Relaxed structures from a DFT study of these cases:
- tetrakis(dimethylamido)hafnium adsorbed on a full inhibitor layer of benzoic acid (bound by PhCOOH + OH* → C7H5O2* + H2O; 5.0 per nm²) on amorphous HfO2 with 6.7 OH per nm²
- the reaction Hf(NMe2)4 → HfC8H24N4(H)* (in which the surface's O-H bond parts, with what it took from the surface in brackets; Hf(NMe2)4 = tetrakis(dimethylamido)hafnium) at a full inhibitor layer of benzoic acid (bound by PhCOOH + OH* → C7H5O2* + H2O; 5.0 per nm²) on amorphous HfO2 with 6.7 OH per nm²
- the reaction [C7H5O2]* + Hf(NMe2)4 → NMe2* + [C7H5O2]Hf(NMe2)3* (Hf(NMe2)4 = tetrakis(dimethylamido)hafnium) at a full inhibitor layer of benzoic acid (bound by PhCOOH + OH* → C7H5O2* + H2O; 5.0 per nm²) on amorphous HfO2 with 6.7 OH per nm²
- the reaction O-H* + Hf(NMe2)4 → O-Hf(NMe2)3* + HNMe2 (Hf(NMe2)4 = tetrakis(dimethylamido)hafnium) at a full inhibitor layer of benzoic acid (bound by PhCOOH + OH* → C7H5O2* + H2O; 5.0 per nm²) on amorphous HfO2 with 6.7 OH per nm²
- tetrakis(dimethylamido)hafnium adsorbed on a full inhibitor layer of benzoic acid (bound by PhCOOH + OH* → C7H5O2* + H2O; 5.0 per nm²), less one molecule per cell, on amorphous HfO2 with 6.7 OH per nm²
- the reaction Hf(NMe2)4 → HfC8H24N4(H)* (in which the surface's O-H bond parts, with what it took from the surface in brackets; Hf(NMe2)4 = tetrakis(dimethylamido)hafnium) at a full inhibitor layer of benzoic acid (bound by PhCOOH + OH* → C7H5O2* + H2O; 5.0 per nm²), less one molecule per cell, on amorphous HfO2 with 6.7 OH per nm²
- the reaction O-H* + Hf(NMe2)4 → O-Hf(NMe2)3* + HNMe2 (Hf(NMe2)4 = tetrakis(dimethylamido)hafnium) at a full inhibitor layer of benzoic acid (bound by PhCOOH + OH* → C7H5O2* + H2O; 5.0 per nm²), less one molecule per cell, on amorphous HfO2 with 6.7 OH per nm²
- the reaction [C7H5O2]* + Hf(NMe2)4 → NMe2* + [C7H5O2]Hf(NMe2)3* (Hf(NMe2)4 = tetrakis(dimethylamido)hafnium) at a full inhibitor layer of benzoic acid (bound by PhCOOH + OH* → C7H5O2* + H2O; 5.0 per nm²), less one molecule per cell, on amorphous HfO2 with 6.7 OH per nm²

They can include metastable forms and reference structures, such as a clean host or a free molecule. Learned potentials proposed many of the starting structures, and made any amorphous part.

A slab (C43H58Hf29N4O68), relaxed in r2SCAN+rVV10 with the first 49 atoms held:
202
Lattice="11.0452 0 0 -0.3012 10.8186 0 0 0 35" pbc="T T F"
H 3.936 6.808 6
O 4.147 7.473 6.655
H 0.503 1.544 7.021
H 2.618 3.776 7.005
O 1.034 0.885 7.479
O 1.971 3.436 7.627
H 6.892 8.544 7.691
O 1.544 9.102 7.87
O 9.528 8.735 8.066
Hf 3.057 7.979 8.209
H 4.377 10.627 8.22
O 2.018 6.307 8.3
O 4.565 9.685 8.312
O 6.901 8.257 8.61
Hf -0.088 9.996 8.559
O 10.165 4.413 8.75
Hf 2.333 1.742 8.914
O 4.261 1.958 8.916
Hf 1.026 4.792 8.981
H 6.879 6.044 8.958
O 9.872 0.572 9.287
O 6.962 5.309 9.578
O 7.571 2.533 9.751
Hf 8.725 8.243 9.782
O 1.72 0.124 9.932
Hf 5.617 9.168 10.042
O 1.548 3.061 10.13
Hf 8.717 4.309 10.109
O 3.958 7.954 10.117
Hf 5.618 2.347 10.356
O 9.403 6.454 10.389
O 10.53 9.066 10.431
O 5.564 0.263 10.567
Hf 8.797 1.012 10.78
O 7.66 9.826 10.836
O 0.983 5.385 10.872
O 5.046 4.194 10.951
O 6.887 7.56 10.973
O 9.74 2.813 11.216
Hf 6.206 5.764 11.69
O 1.466 8.172 11.661
Hf 0.733 10.249 11.7
Hf -0.152 6.857 11.828
Hf 0.517 3.438 11.92
O 7.726 4.499 11.956
O 4.279 2.079 12.061
O 6.846 1.814 12.203
Hf 3.387 7.977 12.179
O 5.192 9.052 12.168
O 10.025 0.176 12.218
O 1.051 1.5 12.388
O 4.151 6.133 12.377
O 10.326 5.035 12.642
O 2.844 10.203 12.607
Hf 5.168 0.315 12.692
Hf 3.988 3.961 12.693
O 9.377 8.128 12.763
Hf 7.346 8.69 12.788
O 2.037 4.106 13.152
O 6.776 6.875 13.449
O 5.771 4.282 13.508
Hf 7.494 3.185 13.573
O 6.615 10.442 13.635
O 0.473 9.905 13.727
O 0.365 6.916 13.917
Hf 10.76 1.035 13.969
O 8.841 1.708 14.198
O -0.06 3.115 14.204
O 3.002 8.162 14.255
O 3.791 3.175 14.648
O 8.27 4.817 14.581
O 4.341 0.457 14.653
Hf 10.285 5.143 14.674
Hf 10.114 8.561 14.715
Hf 2.292 10.17 14.714
H 5.538 5.001 14.801
O 7.919 8.696 14.901
Hf 1.823 3.245 15.047
O 1.565 1.171 15.135
O 6.559 1.962 15.128
Hf 7.95 0.186 15.252
O 9.615 10.511 15.341
Hf 7.446 6.616 15.401
Hf 1.893 7.029 15.475
O 1.167 5.069 15.62
O 5.605 5.649 15.567
O 9.516 6.83 15.642
Hf 4.811 2.073 15.938
O 0.833 8.609 15.916
O 9.906 4.273 16.679
O 3.232 6.554 16.829
O 2.892 9.97 16.815
O 2.841 3.007 16.959
H 6.469 3.733 17.134
O 6.327 7.312 17.107
O 8.159 1.312 17.233
O 5.504 3.622 17.2
O 7.928 5.186 17.233
O 6.895 10.168 17.167
H 6.33 8.229 17.411
O 4.556 0.764 17.531
H 0.998 1.476 17.462
C 9.127 4.855 17.487
Hf 4.863 5.748 17.476
C 3.455 10.604 17.739
C 7.634 0.349 17.851
H 0.648 5.339 18.016
C 2.703 3.455 18.179
C 0.928 1.746 18.51
O 3.33 4.446 18.582
H 1.721 8.762 18.659
C 9.701 5.266 18.8
H 10.421 0.332 18.909
C 0.025 5.519 18.884
C 1.763 2.73 19.046
C 3.143 10.291 19.149
C 7.546 0.362 19.322
C 0.018 1.096 19.327
O 4.565 7.065 19.294
H 7.415 2.506 19.405
O 5.765 5.248 19.479
H 7.375 9.043 19.518
C 2.167 9.344 19.458
H 7.816 5.337 19.807
H 4.77 0.982 19.906
C 8.88 5.51 19.9
C 7.451 1.589 19.982
C 5.236 6.27 20.017
C 7.298 9.988 20.044
C 0.572 6.011 20.06
H 1.636 6.223 20.102
C 4.026 0.239 20.163
C 1.694 3.041 20.405
C 10.989 1.417 20.678
H 2.359 3.798 20.801
C 1.752 9.198 20.773
H 0.966 8.493 21.009
C 9.435 5.971 21.085
C 0.787 2.386 21.219
C 10.803 6.217 21.169
H 10.275 0.901 21.309
C 7.379 1.613 21.366
H 4.42 8.411 21.385
C 7.29 10.028 21.431
C 3.617 0.076 21.477
C 5.414 6.522 21.464
H 6.441 4.677 21.803
C 2.316 9.976 21.779
H 7.28 2.559 21.884
H 8.797 6.153 21.942
C 4.932 7.702 22.022
H 7.37 9.107 21.996
C 7.464 0.427 22.091
H 0.181 6.567 22.104
H 4.06 0.686 22.257
H 0.733 2.631 22.275
C 6.082 5.591 22.26
H 2.234 5.46 22.427
H 9.57 3.142 22.675
H 1.97 9.87 22.802
H 7.438 0.454 23.175
H 2.349 3.988 23.405
C 2.455 5.079 23.435
C 5.137 7.963 23.37
H 1.513 7.559 23.514
H 9.485 4.62 23.621
H 3.509 5.306 23.643
C 6.283 5.853 23.608
H 10.639 1.121 23.713
C 9.448 3.527 23.697
H 4.773 8.89 23.798
H 8.435 3.249 24.036
H 6.798 5.129 24.228
C 5.819 7.044 24.162
N 1.575 5.654 24.435
C 1.702 7.094 24.495
N 10.469 3.038 24.599
C 10.465 1.596 24.691
H 2.716 7.4 24.791
H 9.501 1.213 25.064
H 5.988 7.252 25.212
H 0.992 7.511 25.212
H 0.204 1.252 25.37
Hf 0.495 4.431 25.649
H 8.647 5.568 25.562
H 3.687 4.106 26.118
H 8.885 7.11 26.395
C 8.986 6.018 26.498
H 3.677 2.453 26.761
N 1.828 3.477 26.838
N 10.348 5.633 26.789
C 3.27 3.467 26.898
H 8.291 5.701 27.291
H 1.517 1.595 27.773
H 0.128 2.689 27.803
C 1.224 2.651 27.865
H 3.637 3.832 27.869
C 10.812 6.214 28.033
H 10.791 7.315 27.998
H 0.794 5.907 28.244
H 1.502 2.985 28.876
H 10.188 5.907 28.887

A slab (C43H58Hf29N4O68), relaxed in r2SCAN+rVV10 with the first 49 atoms held:
202
Lattice="11.0452 0 0 -0.3012 10.8186 0 0 0 35" pbc="T T F"
H 3.936 6.808 6
O 4.147 7.473 6.655
H 0.503 1.544 7.021
H 2.618 3.776 7.005
O 1.034 0.885 7.479
O 1.971 3.436 7.627
H 6.892 8.544 7.691
O 1.544 9.102 7.87
O 9.528 8.735 8.066
Hf 3.057 7.979 8.209
H 4.377 10.627 8.22
O 2.018 6.307 8.3
O 4.565 9.685 8.312
O 6.901 8.257 8.61
Hf -0.088 9.996 8.559
O 10.165 4.413 8.75
Hf 2.333 1.742 8.914
O 4.261 1.958 8.916
Hf 1.026 4.792 8.981
H 6.879 6.044 8.958
O 9.872 0.572 9.287
O 6.962 5.309 9.578
O 7.571 2.533 9.751
Hf 8.725 8.243 9.782
O 1.72 0.124 9.932
Hf 5.617 9.168 10.042
O 1.548 3.061 10.13
Hf 8.717 4.309 10.109
O 3.958 7.954 10.117
Hf 5.618 2.347 10.356
O 9.403 6.454 10.389
O 10.53 9.066 10.431
O 5.564 0.263 10.567
Hf 8.797 1.012 10.78
O 7.66 9.826 10.836
O 0.983 5.385 10.872
O 5.046 4.194 10.951
O 6.887 7.56 10.973
O 9.74 2.813 11.216
Hf 6.206 5.764 11.69
O 1.466 8.172 11.661
Hf 0.733 10.249 11.7
Hf -0.152 6.857 11.828
Hf 0.517 3.438 11.92
O 7.726 4.499 11.956
O 4.279 2.079 12.061
O 6.846 1.814 12.203
Hf 3.387 7.977 12.179
O 5.192 9.052 12.168
O 10.024 0.176 12.22
O 1.05 1.5 12.388
O 4.151 6.133 12.379
O 10.325 5.034 12.641
O 2.846 10.205 12.604
Hf 5.168 0.316 12.694
Hf 3.989 3.96 12.694
O 9.378 8.129 12.763
Hf 7.346 8.69 12.789
O 2.037 4.102 13.154
O 6.776 6.876 13.449
O 5.772 4.279 13.508
Hf 7.493 3.185 13.574
O 6.614 10.441 13.636
O 0.472 9.905 13.727
O 0.367 6.914 13.913
Hf 10.759 1.036 13.97
O 8.839 1.707 14.202
O -0.061 3.114 14.205
O 3.004 8.164 14.251
O 8.268 4.815 14.585
O 4.341 0.462 14.654
O 3.793 3.175 14.655
Hf 10.284 5.141 14.672
Hf 10.114 8.562 14.714
Hf 2.292 10.17 14.71
H 5.548 4.989 14.805
O 7.922 8.697 14.9
O 1.564 1.171 15.136
O 6.557 1.965 15.132
Hf 1.823 3.244 15.051
Hf 7.949 0.184 15.254
O 9.615 10.512 15.345
Hf 7.449 6.619 15.403
Hf 1.894 7.026 15.466
O 1.162 5.068 15.617
O 5.622 5.633 15.572
O 9.52 6.83 15.638
Hf 4.811 2.072 15.947
O 0.834 8.606 15.914
O 9.902 4.277 16.682
O 3.241 6.525 16.798
O 2.892 9.965 16.797
O 2.841 3.009 16.968
H 6.481 3.725 17.127
O 6.323 7.321 17.097
O 6.842 10.162 17.148
O 8.127 1.293 17.249
O 5.518 3.616 17.22
O 7.937 5.209 17.25
H 6.301 8.25 17.37
O 4.532 0.765 17.543
H 0.954 1.522 17.467
C 9.138 4.877 17.492
Hf 4.873 5.746 17.476
C 3.41 10.62 17.734
C 7.559 0.341 17.848
H 0.648 5.455 17.916
C 2.694 3.478 18.179
C 0.841 1.849 18.496
O 3.355 4.446 18.586
H 1.516 8.909 18.561
C 9.74 5.309 18.785
C 0.056 5.617 18.809
H 10.241 0.538 18.871
C 1.695 2.818 19.03
C 3.004 10.348 19.126
O 4.486 7.099 19.237
C 7.388 0.366 19.31
C 10.9 1.288 19.289
H 7.298 2.513 19.372
C 1.949 9.471 19.382
O 5.786 5.362 19.512
H 7.136 9.045 19.526
H 4.672 0.966 19.948
H 7.898 5.306 19.875
C 8.961 5.509 19.925
C 7.274 1.599 19.955
C 0.638 6.124 19.961
H 1.694 6.38 19.958
C 5.173 6.359 20.004
C 7.051 9.996 20.041
C 3.866 0.277 20.165
C 1.566 3.2 20.366
C 10.763 1.687 20.614
C 1.432 9.384 20.666
H 2.244 3.947 20.759
H 0.584 8.739 20.857
C 9.558 5.97 21.09
C -0.13 6.276 21.11
H 9.985 1.244 21.227
C 0.578 2.639 21.154
C 7.097 1.636 21.33
H 3.884 8.293 21.296
C 3.36 0.166 21.449
C 6.939 10.045 21.423
C 5.247 6.653 21.452
C 1.979 10.143 21.696
H 6.969 2.589 21.83
H 6.624 5.068 21.871
H 8.961 6.112 21.986
H 0.326 6.638 22.024
C 4.498 7.709 21.97
H 6.943 9.127 21.998
C 7.097 0.453 22.065
H 3.79 0.759 22.25
H 0.468 2.953 22.187
C 6.057 5.89 22.293
H 1.552 10.088 22.692
H 9.149 3.112 22.759
H 1.729 4.781 22.974
H 6.986 0.486 23.144
H 2.966 3.535 23.199
H 3.399 5.258 23.297
C 4.563 8.004 23.325
H 0.069 8.299 23.44
C 2.626 4.522 23.555
C 6.122 6.19 23.646
H 10.786 1.462 23.663
H 8.788 4.548 23.717
H 3.984 8.831 23.723
C 9.07 3.494 23.789
H 1.577 7.557 24.015
C 5.377 7.248 24.162
H 8.242 2.951 24.278
H 6.744 5.594 24.304
H 8.931 7.359 24.279
C 0.569 7.856 24.317
N 10.311 3.351 24.513
C 10.704 1.963 24.641
N -0.162 6.725 24.832
N 2.332 4.518 24.977
H 0.637 1.881 25.13
H 0.663 8.658 25.068
H 9.98 1.385 25.24
C 9.514 7.062 25.165
H 5.428 7.477 25.222
Hf 0.376 4.84 25.381
H 3.867 3.171 25.521
H 4.303 4.881 25.639
H 9 6.203 25.619
C 3.477 4.169 25.781
H 9.459 7.889 25.892
H 3.206 4.164 26.839
H 10.929 2.624 27.426
N 0.18 4.703 27.4
H 0.396 6.765 27.729
C -0.083 3.473 28.114
C 0.213 5.844 28.29
H 9.997 3.507 28.644
H 10.308 5.963 28.836
H 0.694 3.267 28.866
H 1.008 5.746 29.045

A slab (C43H58Hf29N4O68), relaxed in r2SCAN+rVV10 with the first 49 atoms held:
202
Lattice="11.0452 0 0 -0.3012 10.8186 0 0 0 35" pbc="T T F"
H 3.936 6.808 6
O 4.147 7.473 6.655
H 0.503 1.544 7.021
H 2.618 3.776 7.005
O 1.034 0.885 7.479
O 1.971 3.436 7.627
H 6.892 8.544 7.691
O 1.544 9.102 7.869
O 9.528 8.735 8.066
Hf 3.057 7.979 8.209
H 4.377 10.627 8.22
O 2.018 6.307 8.3
O 4.565 9.685 8.311
O 6.901 8.257 8.61
Hf -0.088 9.996 8.559
O 10.165 4.413 8.75
Hf 2.333 1.742 8.914
O 4.261 1.958 8.916
Hf 1.026 4.792 8.981
H 6.879 6.044 8.958
O 9.872 0.572 9.287
O 6.962 5.309 9.578
O 7.571 2.533 9.751
Hf 8.725 8.243 9.782
O 1.72 0.124 9.932
Hf 5.617 9.168 10.042
O 1.548 3.061 10.13
Hf 8.717 4.309 10.109
O 3.958 7.954 10.117
Hf 5.618 2.347 10.356
O 9.403 6.454 10.389
O 10.53 9.066 10.431
O 5.564 0.263 10.567
Hf 8.797 1.012 10.78
O 7.66 9.826 10.836
O 0.983 5.385 10.872
O 5.046 4.194 10.951
O 6.887 7.56 10.973
O 9.74 2.813 11.216
Hf 6.206 5.764 11.69
O 1.466 8.172 11.661
Hf 0.733 10.249 11.7
Hf -0.152 6.857 11.828
Hf 0.517 3.438 11.92
O 7.726 4.499 11.956
O 4.279 2.079 12.061
O 6.846 1.814 12.203
Hf 3.387 7.977 12.179
O 5.192 9.052 12.168
O 10.024 0.161 12.212
O 1.046 1.483 12.368
O 4.143 6.142 12.355
O 10.331 5.034 12.623
O 2.863 10.195 12.607
Hf 5.194 0.33 12.685
Hf 4.04 3.975 12.731
O 9.346 8.101 12.773
Hf 7.337 8.682 12.814
O 2.073 4.103 13.12
O 6.694 6.871 13.458
Hf 7.435 3.228 13.568
O 5.784 4.392 13.553
O 0.468 9.859 13.734
O 6.632 10.453 13.653
Hf 10.747 1.011 13.945
O 0.36 6.909 13.933
O 8.83 1.75 14.172
O -0.047 3.105 14.158
O 2.988 8.118 14.294
O 8.313 4.834 14.504
Hf 10.347 5.153 14.643
O 4.376 0.464 14.664
O 3.834 3.109 14.65
Hf 10.104 8.526 14.744
Hf 2.333 10.163 14.653
O 7.879 8.592 14.936
O 1.576 1.128 15.027
Hf 1.846 3.206 14.969
Hf 7.92 0.332 15.246
O 6.547 2.109 15.15
Hf 7.474 6.507 15.312
O 9.553 10.497 15.295
O 1.218 5.051 15.612
Hf 1.94 7.01 15.625
O 9.494 6.778 15.657
Hf 4.786 2.036 16.016
O 0.718 8.48 16.013
H 5.017 6.992 16.164
O 5.783 6.506 16.509
O 9.844 4.197 16.553
O 2.926 9.758 16.676
O 2.715 2.83 16.836
O 6.592 0.243 17.022
H 0.919 1.107 16.979
H 6.253 3.993 17.119
O 7.883 5.167 17.132
O 3.224 6.61 17.088
O 8.452 1.392 17.178
O 5.319 3.761 17.278
C 9.042 4.691 17.388
H 7.831 8.719 17.427
O 4.045 0.794 17.579
C 7.426 0.935 17.747
C 3.162 10.492 17.68
C 0.729 1.274 18.03
C 2.282 3.206 18.008
H 0.47 5.203 18.055
H 10.207 10.391 18.193
Hf 4.531 5.569 18.298
H 9.929 7.757 18.289
H 1.997 8.141 18.381
H 6.345 8.579 18.396
C 7.421 8.729 18.448
O 2.672 4.263 18.496
C 10.96 0.399 18.725
C 1.335 2.334 18.697
C 9.538 4.82 18.769
H 7.842 6.815 18.841
C 10.883 5.121 18.929
H 7.642 9.695 18.891
C 2.695 10.068 19.016
C 7.213 1.096 19.184
C 2.046 8.846 19.197
H 5.168 10.685 19.249
N 8.046 7.709 19.287
C 9.493 7.921 19.283
H 8.98 2.268 19.41
O 5.79 6.469 19.467
H 9.704 8.943 19.578
H 7.647 4.512 19.725
C 6.172 0.436 19.831
H 3.577 1.102 19.93
C 8.175 1.773 19.927
C 8.698 4.736 19.876
H 9.957 7.262 20.004
C 3.084 0.151 20.081
C 10.758 0.583 20.085
C 1.107 2.527 20.06
O 4.567 4.106 20.101
C 0.353 5.336 20.196
O 3.379 5.945 20.22
H 1.398 5.586 20.298
C 1.472 8.55 20.423
H 1.617 3.323 20.571
H 0.973 7.603 20.564
H 9.847 10.707 20.642
C 0.292 1.66 20.749
C 3.778 4.855 20.745
C 9.234 4.9 21.144
C 6.088 0.465 21.209
C 8.114 1.757 21.31
C 10.581 5.199 21.303
Hf 6.702 7.029 21.276
H 8.443 9.44 21.34
C 2.205 10.663 21.296
H 6.683 3.81 21.385
H 3.88 7.834 21.377
C 1.536 9.459 21.467
H 4.973 10.772 21.7
H 0.146 1.79 21.815
H 10.048 8.833 21.817
H 8.876 2.265 21.884
H 3.973 2.443 21.895
C 7.071 1.108 21.952
H 8.615 4.787 22.017
H 2.555 0.556 22.11
C 3.236 4.442 22.064
C 8.992 8.896 22.116
H -0.06 5.321 22.299
C 4.225 8.313 22.295
H 3.78 9.308 22.348
C 6.494 4.083 22.418
N 8.403 7.605 22.353
N 5.661 8.398 22.357
H 1.086 9.222 22.425
C 3.422 3.136 22.52
H 2.333 6.337 22.46
N 6.199 5.481 22.568
H 5.661 3.459 22.762
C 2.497 5.336 22.837
H 7.023 1.106 23.034
H 7.357 3.776 23.037
H 8.967 9.536 23.017
H 3.819 7.749 23.153
C 8.965 7.036 23.549
H 10.068 6.981 23.5
C 6.029 9.112 23.557
H 7.098 9.279 23.619
H 5.517 10.085 23.607
C 2.892 2.739 23.742
H 8.587 6.029 23.731
C 5.8 5.695 23.948
H 3.045 1.725 24.096
C 1.981 4.944 24.064
H 5.509 6.723 24.133
H 4.951 5.048 24.21
H 8.728 7.642 24.442
C 2.177 3.644 24.519
H 5.716 8.573 24.466
H 6.614 5.444 24.648
H 1.417 5.65 24.664
H 1.771 3.336 25.475

A slab (C41H51Hf29N3O68), relaxed in r2SCAN+rVV10 with the first 49 atoms held:
192
Lattice="11.0452 0 0 -0.3012 10.8186 0 0 0 35" pbc="T T F"
H 3.936 6.808 6
O 4.147 7.473 6.655
H 0.503 1.544 7.021
H 2.618 3.776 7.005
O 1.034 0.885 7.479
O 1.971 3.436 7.627
H 6.892 8.544 7.691
O 1.544 9.102 7.869
O 9.528 8.735 8.066
Hf 3.057 7.979 8.209
H 4.377 10.627 8.22
O 2.018 6.307 8.3
O 4.565 9.685 8.311
O 6.901 8.257 8.61
Hf -0.088 9.996 8.559
O 10.165 4.413 8.75
Hf 2.333 1.742 8.914
O 4.261 1.958 8.916
Hf 1.026 4.792 8.981
H 6.879 6.044 8.958
O 9.872 0.572 9.287
O 6.962 5.309 9.578
O 7.571 2.533 9.751
Hf 8.725 8.243 9.782
O 1.72 0.124 9.932
Hf 5.617 9.168 10.042
O 1.548 3.061 10.13
Hf 8.717 4.309 10.109
O 3.958 7.954 10.117
Hf 5.618 2.347 10.356
O 9.403 6.454 10.389
O 10.53 9.066 10.431
O 5.564 0.263 10.567
Hf 8.797 1.012 10.78
O 7.66 9.826 10.836
O 0.983 5.385 10.872
O 5.046 4.194 10.951
O 6.887 7.56 10.973
O 9.74 2.813 11.216
Hf 6.206 5.764 11.69
O 1.466 8.172 11.661
Hf 0.733 10.249 11.7
Hf -0.152 6.857 11.828
Hf 0.517 3.438 11.92
O 7.726 4.499 11.956
O 4.279 2.079 12.061
O 6.846 1.814 12.203
Hf 3.387 7.977 12.179
O 5.192 9.052 12.168
O 10.04 0.163 12.2
O 1.054 1.496 12.38
O 4.145 6.136 12.363
O 10.332 5.034 12.634
O 2.862 10.187 12.618
Hf 5.184 0.323 12.684
Hf 4.03 3.971 12.738
O 9.351 8.112 12.769
Hf 7.33 8.69 12.801
O 2.061 4.083 13.156
O 6.708 6.874 13.462
Hf 7.451 3.209 13.563
O 5.781 4.354 13.558
O 6.626 10.447 13.631
O 0.48 9.886 13.719
Hf 10.76 1.027 13.948
O 0.369 6.914 13.92
O 8.839 1.722 14.125
O -0.056 3.107 14.204
O 3.012 8.111 14.284
O 8.291 4.836 14.531
O 4.374 0.471 14.649
O 3.807 3.153 14.703
Hf 10.323 5.14 14.659
Hf 10.104 8.564 14.714
Hf 2.318 10.164 14.689
O 7.883 8.64 14.938
Hf 1.825 3.225 15.045
O 1.587 1.147 15.098
O 6.58 2.036 15.132
Hf 7.954 0.273 15.237
Hf 7.505 6.54 15.321
O 9.595 10.497 15.28
Hf 1.86 7.035 15.528
O 1.156 5.063 15.612
O 9.52 6.818 15.623
O 0.781 8.605 15.93
Hf 4.828 2.04 15.967
H 5.034 7.145 15.986
O 5.711 6.586 16.396
O 9.803 4.315 16.644
O 3.037 9.755 16.676
O 8.682 1.47 17.004
O 2.702 3.051 16.981
O 3.091 6.517 16.987
O 6.898 0.198 17.12
H 6.419 3.893 17.147
H 1.092 1.142 17.201
O 5.463 3.709 17.204
O 7.849 5.313 17.155
C 9.038 4.908 17.45
O 4.144 0.835 17.503
C 7.742 1.013 17.703
C 3.338 10.488 17.664
Hf 4.503 5.517 17.92
H 0.535 4.989 18.107
C 2.474 3.227 18.247
C 0.938 1.274 18.264
H 10.491 10.324 18.438
H 2.467 8.06 18.452
C 9.566 5.214 18.788
H 7.76 7.828 18.787
H 6.024 8.201 18.766
C 1.542 2.341 18.939
O 3.101 4.13 18.855
C 0.184 0.346 18.965
C -0.093 5.22 18.957
C 3.052 10.047 19.026
C 7.59 1.367 19.106
H 9.396 2.524 19.143
H 7.197 9.444 19.211
H 5.771 0.275 19.329
C 6.952 8.381 19.306
C 2.552 8.764 19.268
O 4.991 6.263 19.539
C 8.566 2.148 19.726
H 7.654 5.548 19.711
C 6.502 0.889 19.83
H 3.818 1.144 19.883
C 8.729 5.539 19.853
C 3.459 0.143 20.077
C 0.454 5.541 20.185
C 0.013 0.488 20.335
C 1.341 2.492 20.317
H 1.529 5.533 20.318
C 2.189 8.408 20.552
N 6.848 8.004 20.702
H 1.823 3.308 20.835
H 1.844 7.411 20.761
H 10.177 10.573 20.884
C 0.578 1.572 21.005
H 8.911 8.403 20.993
C 8.483 2.383 21.087
C 9.281 5.863 21.082
C 6.395 1.177 21.174
C 10.661 5.869 21.246
C 2.753 10.608 21.348
C 7.927 8.658 21.421
H 7.837 9.755 21.368
H 9.248 2.968 21.581
Hf 5.488 6.7 21.624
C 2.283 9.324 21.59
H 5.538 0.832 21.731
O 5.084 4.398 21.664
C 7.412 1.876 21.812
H 8.62 6.136 21.895
O 3.393 5.768 21.959
H 3.088 0.521 22.145
H 0.448 1.679 22.075
C 3.943 4.638 22.149
H 0.042 6.155 22.203
H 5.779 9.74 22.222
H 7.114 4.118 22.479
H 7.943 8.376 22.474
H 1.978 9.036 22.589
H 7.361 2.039 22.882
N 4.703 8.11 22.934
C 3.292 3.659 23.064
H 1.419 4.69 23.081
C 5.196 9.451 23.089
N 6.72 6.037 23.196
H 4.374 10.174 23.214
H 5.063 2.491 23.281
C 7.275 4.716 23.365
C 1.974 3.85 23.479
C 4.033 2.603 23.593
H 8.362 4.747 23.564
H 3.517 6.751 24.03
H 5.832 9.567 23.988
C 3.945 7.748 24.114
H 6.819 4.19 24.223
C 7.141 6.834 24.329
H 6.734 7.84 24.295
H 3.116 8.454 24.293
C 1.394 2.978 24.388
H 8.242 6.917 24.377
C 3.46 1.743 24.521
H 0.367 3.127 24.702
H 4.045 0.934 24.942
C 2.137 1.923 24.911
H 4.571 7.78 25.02
H 6.828 6.373 25.28
H 1.69 1.25 25.632
